Computed values

Compound  Case  Theory  Remark  per-cell infrared absorption intensity summed over x and y in the surface plane [km/mol]
α-cristobalite SiO2(101) with 4.9 single silanols per nm²  band of the antisymmetric Si-O stretch of O bonded to two Si (one mode per cell) at the reacting site before the step O-SiMe3* + WF6 → O-WF5* + SiMe3F (earlier: SiMe3(NMe2) binds at O-H and loses NMe2 as HNMe2), 1.6 nm² cell  DFT-PBEsol  not checked against measurements; rough, from few k-points  17